{"formula": "C₃≡Si• centre near the nitrided SiO2/4H-SiC interfaces on the polar faces", "case": "0.7 Å into the 4H-SiC from interface 1, the Si face, (0001), of 4H-SiC against nitrided SiO2, total charge -1, reaction: Si-H + H in a bond of the channel → bare Si + H2", "xc": "r²SCAN + transition-state theory with a kT/h prefactor", "remark": "one path at one site in one model; only one step of a longer route, starting from an intermediate; the same calculation in HSE06 missed its lab check", "log10 of the zero-point-corrected forward rate per second (at 125 °C)": -5.1, "log10 of the zero-point-corrected forward rate per second (at 400 °C)": 2.5, "log10 of the zero-point-corrected reverse rate per second (at 125 °C)": 3.1, "log10 of the zero-point-corrected reverse rate per second (at 400 °C)": 7.3}
{"formula": "a regular O atom near the interface of SiO2 on Si0.5Ge0.5(001) strained to Si", "case": "0.3 Å into the Si0.5Ge0.5 from interface 1, total charge +1, reaction: H in a bond of the channel → H on the interface's O", "xc": "HISS + transition-state theory with a kT/h prefactor", "remark": "one path at one site in one model; more than one step, with one saddle converged; not checked against measurements", "log10 of the zero-point-corrected forward rate per second (at 125 °C)": -9.4, "log10 of the zero-point-corrected forward rate per second (at 400 °C)": 0.0, "log10 of the zero-point-corrected reverse rate per second (at 125 °C)": -5.5, "log10 of the zero-point-corrected reverse rate per second (at 400 °C)": 2.3}